DFT results

Formula	Space group	Case	Method	Remark	Result
reaction Ru(tmm)(CO)3(g) + 4 NH3(g) → Ru(s) + 4 HCN(g) + 3 CO(g) + 7 H2(g)	-	tmm: trimethylenemethane	rev-vdW-DF2	this method missed its lab check, putting depositions too far uphill	electronic energy of reaction 10.83 eV; Gibbs reaction energy at 200 °C, all gases at 1 bar each 3.24 eV; Gibbs reaction energy at 300 °C, all gases at 1 bar each 2.02 eV; Gibbs reaction energy at 400 °C, all gases at 1 bar each 0.79 eV
isolated Hf⁰–Hf⁰ atom pair	-	energies in the center-of-mass system, collision at zero impact parameter, lowest state found	scalar-relativistic Hartree-Fock	not checked against measurements	classical turning point at 300 eV 0.972 Å; classical turning point at 1000 eV 0.747 Å; classical turning point at 3000 eV 0.570 Å
amorphous InGaZnO₄ quenched at 3 K/ps	-	O atom (bonded to 1 In and 2 Ga; 3.18 Å from the defect) at an O vacancy (charge 0; the missing O was bonded to 3 In; nearest metals In at 1.7 Å, In at 2.1 Å, In at 2.4 Å, Ga at 2.9 Å and Ga at 3.5 Å)	DFT-r2SCAN	such values missed their lab check; a learned potential made the glass	¹⁷O NMR quadrupolar coupling parameter C_Q 4.90 MHz; asymmetry parameter η of the electric field gradient tensor 0.40
acetic acid adsorbed on amorphous SiO2 with 2.1 OSiMe3 and 2.1 OH per nm²	-	coverage 0.69 per nm², intact	HSE06-D3//r2SCAN+rVV10	not checked against measurements; one small patch, and a learned potential made the glass; the surface is metastable, as it has a lower form; at best metastable, as a reacted form is lower in r2SCAN+rVV10	ΔE_ads (negative means binding) -0.74 eV
tetragonal (P42/nmc) HfO2 with Sr on 3.12% of the cation sites and compensating vacancies on 1.56% of the O sites	-	clamped to the polar phase's (111) plane at +1% biaxial strain, in its own lowest orientation, one quasi-random Hf31SrO63 cell	DFT-PBEsol	not checked against measurements; the tetragonal cell is distorted, and is tetragonal only on average	min(apc, bpc, cpc) 5.090 Å; intermediate-length cell edge in the pseudocubic setting 5.102 Å; max(apc, bpc, cpc) 5.161 Å
substrate-free HfO₂ film with a thickness of 8 cation layers, cut parallel to the (001) plane of the polar Pca21 crystal	-	pristine surfaces, polar along [001], lateral lattice parameters relaxed, initial cell areas, faces identified by the initial polarization	r2SCAN+rVV10	not checked against measurements; the film left that phase as it relaxed, and what it became depends on the search	surface excess energy per unit area relative to the parent crystal, averaged over both sides 1.683 J m⁻²; E − E(bulk monoclinic P21/c) 388.8 meV per cation; vacuum-level shift on going from the negatively to the positively polarised face 0.00 eV
hydrogenated amorphous silicon carbonitride (SiCN:H) with 39% H (modelled as Si36N22C28H54)	-	one HF molecule, at one cell's bottleneck, centred 1.35 Å from the nearest atom of the undisturbed glass, closest contact H to N 1.97 Å	transition-state theory on r2SCAN+rVV10	not checked against measurements; the glass is a bond-switching model; for the intact gas, which may also react with the glass; what the saddle joins is unconfirmed; the barrier is only a lower bound for its path; a lower path may be missing; uncertain by an order of magnitude or more; a real film may be far more permeable	common logarithm of that cell's permeation coefficient in mol/(m s Pa) for a dilute gas at 200 °C -20.3; common logarithm of that cell's permeation coefficient in mol/(m s Pa) for a dilute gas at 400 °C -18.7
regular network O atom close to the interface of amorphous Al₂O₃ on amorphous InGaZnO₄	-	2.4 Å into the amorphous InGaZnO4 from interface 1, total charge +1, reaction: O-H → H on another O, sought towards the channel's middle	HISS + transition-state theory with a kT/h prefactor	one path at one site in one model; may include a change elsewhere in the stack; not checked against measurements	log₁₀ of the forward reaction rate (s⁻¹) including zero-point energy at 125 °C 9.7; log₁₀ of the forward reaction rate (s⁻¹) including zero-point energy at 400 °C 11.2
dissociation of adsorbed Al(CH₃CH(CH₂)CH₃)(Me-amd) into Al(CH₃CH(CH₂)CH₃)* and Me-amd* on Al/Co-terminated CoAl(110)	-	Me-amd: N,N'-dimethylacetamidinate	rev-vdW-DF2	this method missed its lab check	activation energy from the adsorbed reactant 0.20 eV
In-Ga-Zn oxide (amorphous, 5:1:3 metal atomic ratio)	-	Ga atom (bonded to 4 O; 3.30 Å from the defect) at interstitial H (charge -1; as a hydroxyl; nearest metals Zn at 2.4 Å, In at 2.5 Å, In at 2.6 Å, In at 2.9 Å and In at 3.1 Å)	DFT-r2SCAN	such values missed their lab check; a learned potential made the glass; it may ionize in a larger cell; metals trap two of the electrons, and in HSE06 such forms are almost never as stable as charge +1; includes a lasting rearrangement of the glass; the sign means little, as η is near 1	NQCC C_Q for Ga-71 15.3 MHz; asymmetry parameter η of the electric field gradient tensor 0.92
Si	-	substitutional N neighboring substitutional B, charge -1, spin 1/2, about C3v symmetry, nucleus: Si with 1 B at 2.01 Å and 3 Si at 2.36 to 2.38 Å, 2.01 Å from the atom with the most spin, mean of 3 alike	DFT-HSE06	sensitive to the k-mesh; the isotropic part lacks core polarization	isotropic hyperfine interaction with the ²⁹Si nucleus 28.1 MHz; ²⁹Si anisotropic HFCC A_aniso (A∥ = A_iso + 2A_aniso) 0.62 MHz
h-BN	-	H in an interstitial position neighboring a N vacancy defect, at the measured lattice, charge +1, spin 1/2, about Cs symmetry, nucleus: B with 3 N at 1.43 to 1.47 Å, 2.43 Å from the atom with the most spin, mean of 2 alike	DFT-HSE06	this charge is never the stable one	¹¹B quadrupolar coupling constant CQ 3.63 MHz; ηQ 0.27; atomic spin population (Voronoi partitioning) 0.011 electrons; s contribution to the site's PAW-sphere spin magnetisation 0.003 electrons; PAW-sphere p spin population of the atom 0.008 electrons
bare W(110) surface	-	MoO2Cl2 adsorbed on a full inhibitor layer of trimethoxy(propyl)silane (bound by Si(nPr)(OMe)3 → SiC5H13O2* + CH2O* + ½ H2; 2.0 per nm²), 1.48 nm² of surface per supercell	transition-state theory on rev-vdW-DF2//r2SCAN+rVV10	not checked against measurements; the adsorbed precursor is ionized, so this holds only at about one per cell; the reference layer relaxed to a lower form; with estimated vibrations	activation energy of non-dissociative desorption at 400 °C (Arrhenius) 0.90 eV; log10 of the molecular desorption rate constant in s⁻¹ at 250 °C 7.7; log10 of the molecular desorption rate constant in s⁻¹ at 400 °C 9.7; log10 of the molecular desorption rate constant in s⁻¹ at 550 °C 10.9
reaction 74/7 Ni2Si(s) + Ni(CO)4(g) → 5/7 Ni31Si12(s) + 2 SiO2(s) + 4 C(s)	-	-	r2SCAN+rVV10//rev-vdW-DF2	this method missed its lab check, putting depositions too far uphill	electronic energy of reaction -10.55 eV; Gibbs reaction energy at 200 °C, all gases at 1 bar each -8.79 eV; Gibbs reaction energy at 300 °C, all gases at 1 bar each -8.45 eV; Gibbs reaction energy at 400 °C, all gases at 1 bar each -8.11 eV
gaseous MoF2Cl2	-	name: dichlorodifluoromolybdenum	ωB97X-D3(BJ)	-	Mo–F interatomic distance (central atom to ligand) 1.839 Å; Mo–Cl interatomic distance (central atom to ligand) 2.233 Å; θ_Cl-Mo-Cl 103 °; smallest angle between Mo–Cl and Mo–F bonds at the same Mo atom 109 °; ∠(Cl–Mo–F)_max 110 °; θ_F-Mo-F 115 °
substrate-free HfO₂ film with a thickness of 6 cation layers, cut parallel to the (001) plane of the polar Pca21 crystal	-	polar along c, 1×2 in-plane supercell, 2 ion pairs adsorbed (OH⁻ on the positive side, H⁺ on the negative side), 1 substitutional barium on hafnium sites and 1 oxygen vacancy per 52 Å² supercell, dopants in the cation plane nearest the positive polar surface	LDA on r2SCAN+rVV10 geometries	not checked against measurements	solution energy (taking up rock-salt BaO and giving off monoclinic HfO2) -1.888 eV per Ba
the aqueous cleavage of the Mo-O bond of MoO2(OH)-OMoO2OH (a cluster model of MoO3) by F⁻	-	3 further explicit waters, etchant at 1 mol/L, a path on which the metal first binds the new group	ωB97M-V/SMD//B3LYP-D4	this method missed its lab check; includes the metal's uptake of water; the metal may hold too few waters; forms with a further bridge, which can be much lower, were left out	G_rel of the reactant complex (RC) at 25 °C, with the infinitely separated reactants set to zero -19.0 kJ mol⁻¹; ΔG_TS1 referenced to the separate reactants (Mo–F bond making and H transfer, T = 25 °C) -6.9 kJ mol⁻¹; G_rel of the intermediate after coordination of a new non-water ligand to the metal and before bond cleavage (25 °C, reference: separated reactants) -29.8 kJ mol⁻¹; free energy of the product complex with respect to the isolated reactants at 25 °C -10.8 kJ mol⁻¹
In-Ga-Zn oxide (amorphous, 1:3:6 metal atomic ratio)	-	Zn atom (bonded to 4 O at 1.90 to 2.17 Å), defect-free quenched configuration #1	HSE06 on r2SCAN geometries	such values missed their lab check; a learned potential made the glass	⁶⁷Zn quadrupolar coupling constant C_Q 28.1 MHz
gas-phase reaction GeMe3(OMe) → GeMe3 + OMe	-	-	PBE0-D3(BJ)	-	interatomic distance from germanium to the oxygen atom of the leaving ligand in the reactant 1.792 Å; Wiberg-Mayer bond order to the leaving group (total) 0.75; relaxed bond force constant k_relaxed for the bond that dissociates 349 N/m; Bader charge of the leaving ligand in the reactant -0.67 e; De to unrelaxed fragments 391 kJ mol⁻¹
substrate-free HfO₂ film with a thickness of 6 cation layers, cut parallel to the (100) plane of the polar Pca21 crystal	-	Y-doped in the outermost cation plane, 2 Hf replaced and 1 O removed per 1×2 cell of 51 Å², no adsorbates, polar axis c	PBEsol on r2SCAN+rVV10 geometries	the same calculation in r2SCAN+rVV10 missed its lab check; the doped film is only metastable; the doped film is only metastable with the dopants in the middle	yttrium segregation energy with respect to the slab center (negative values favor segregation) -0.545 eV per Y
β-Si₃N₄(0001), surface coverage 6.0 NH₂ nm⁻² and 6.0 NH nm⁻²	-	reaction N-H* + N-SiH2Cl* → (N)2SiH2* + HCl (later ligand exchange; following N-H* + SiH2Cl2 → N-SiH2Cl* + HCl; the grafted Si is bonded to one NH of the surface), slab model with a 1.50 nm² lateral cell	RPBE//r2SCAN+rVV10	r2SCAN+rVV10 missed its lab check on barriers; may be largely strain	barrier height 1.59 eV
4H-SiC	P6₃mc	C vacancy defect neighboring substitutional O on the C site, 4H polytype, charge +2, on the C site with 4 Si at 1.89 Å and the C site with 4 Si at 1.88 to 1.90 Å, atom: Si with 2 C at 1.93 Å and 1 Si at 2.36 Å, 1.4 Å from the defect	HSE06 ΔSCF on r2SCAN geometries	such values missed their lab check; the frozen core may make Si's shifts 10 to 20% too large	ΔEB(Si 2p) relative to the same site in the perfect lattice 0.41 eV; Si 2p BE shift referenced to the mean over Si sites in the pristine host 0.43 eV
gaseous GaMeBr⁻	-	singlet, anion of: bromo(methyl)gallium	ωB97X-D3(BJ)	-	zero point energy (ZPE) 0.944 eV; smallest harmonic wavenumber 104 1/cm; highest harmonic frequency 3092 1/cm
gaseous RuOF2	-	-	PBE0-D3(BJ)	a ground state's spin is unsure	Ru–F distance, centre to ligand 1.841 Å; Ru–O distance, centre to ligand 1.595 Å; intrinsic atomic orbital (IAO) charge on the central Ru 1.41 e; Bader charge on the central Ru 1.77 e
polar orthorhombic (Pca21) ZrO2 with Gd on 6.25% of the cation sites and compensating vacancies on 1.56% of the O sites	-	(111) film at +1% biaxial strain, one quasi-random Zr30Gd2O63 cell, single domain, axis 1 the long one and 3 along the polarization as counted from fluorite	r2SCAN+rVV10	-	frozen-ion piezoelectric constant e33 0.60 C m⁻²; relaxed-ion minus clamped-ion piezoelectric constant e33 -1.46 C m⁻²; elastic stiffness coefficient C33, clamped-ion contribution 411 GPa
gaseous SiHBr3	-	-	PBE0-D3(BJ)	-	dipole moment of the molecule, μ 0.62 D; HOMO eigenvalue -8.55 eV; calculated HOMO–LUMO gap 7.35 eV; zero-point vibrational energy 32.9 kJ mol⁻¹; standard molar entropy at 298 K 348 J/(mol K); harmonic wavenumber of the strongest infrared band 764 1/cm
stack of α-In2Se3-type In2S3 (fourfold side up), α-In2Se3-type In2S3 (fourfold side down) and α-In2Se3-type In2S3 (fourfold side down) (bottom to top) in AcBbA BcCaB CaAbC stacking	-	bottom-up stacking notation, uppercase anions	DFT (LDA)	not checked against measurements; rough, as the gap is nearly or fully closed	interlayer spacing between layers 1 and 2 from the bottom (nearest atomic planes) 2.824 Å; interlayer spacing between layers 2 and 3 from the bottom (nearest atomic planes) 2.733 Å
Ti_Al substitution at the CSL Σ5 (310)[001] symmetric tilt boundary in θ CuAl₂	-	Γ = 1/0.91 atoms/nm²	RPBE	not checked against measurements	energy change on moving the solute from a substitutional site in bulk CuAl₂ to the most stable segregation site -0.41 eV
the aqueous cleavage of the Si-C bond of SiF3-CH3 (a cluster model of a low-k organosilicate) by water (helped by NH3)	-	3 further explicit waters, etchant at 1 mol/L, associative path	PBE0-D3(BJ)/SMD//B3LYP-D4	this method missed its lab check	G_rel of the reactant complex (RC) at 25 °C, with the infinitely separated reactants set to zero 31.2 kJ mol⁻¹; ΔG_TS1 referenced to the separate reactants (Si–O bond making and H transfer, T = 25 °C) 39.0 kJ mol⁻¹; free energy of the adduct intermediate relative to the isolated reactants at 25 °C -9.1 kJ mol⁻¹; Gibbs energy of the second transition state relative to the separated reactants (Si-O forms, Si-C breaks and H transfer, 25 °C) 131.2 kJ/mol; free energy of the product complex with respect to the isolated reactants at 25 °C -105.7 kJ mol⁻¹
one In atom on suspended single-layer 1H-WSe₂ with one O substituting for Se on the upper side	-	relaxed adsorption configuration, approached from below	r2SCAN+rVV10	this method missed its lab check	vertical displacement from the sheet midplane, upward positive -3.91 Å
pristine Co(0001)	-	ordered monolayer of the phosphonic acid C2H7O3P (R-PO(OH)2 → RPO3H* + ½ H2, R = ethyl)	BEEF-vdW on rev-vdW-DF2 geometries	this kind of calculation missed its lab check	most stable coverage by energy per molecule (among 3.17, 3.81 and 4.76) 3.17 molecules/nm²
aqueous-phase Si–N bond cleavage by H2O in the silicon nitride model cluster Si(NHSiH₃)(NH₂)₂-NH₂	-	associative mechanism, in pure water, 3 extra water molecules treated explicitly	r2SCAN-D4/SMD//B3LYP-D4	this method missed its lab check	G_rel of the reactant complex (RC) at 25 °C, with the infinitely separated reactants set to zero 3.7 kJ mol⁻¹; ΔG of TS1 for Si-O bond formation at 25 °C with respect to the separate reactants 66.3 kJ mol⁻¹; G_rel of the 1st intermediate (adduct, T = 25 °C, referenced to separated reactants) -15.1 kJ mol⁻¹; TS2 free energy referenced to the free reactants (H-transfer step, T = 25 °C) -0.2 kJ mol⁻¹; ΔG(IM2) relative to isolated reactants (adduct, T = 25 °C) -13.3 kJ mol⁻¹; relative free energy ΔG of the adduct INT3 at 25 °C with the separated reactants as reference -29.1 kJ mol⁻¹